DFT results

With PBE, we obtain for RuRhAl₂ (110) in No. 123 (10.6 Å thick film) a work function Φ of 4.73 eV.

With PBE, we obtain for Ni₂GeSi (010) in No. 11 (6.8 Å thick film) a work function Φ of 4.61 eV.